{"compound": "AlCuZr", "space_group": "P31m, No. 157", "system": "neutral copper antisite on the aluminum site (Cu(Al)), 27-atom cell", "method": "LDA", "density of states within about 0.4 eV of the Fermi energy [states/eV per atom]": 0.592}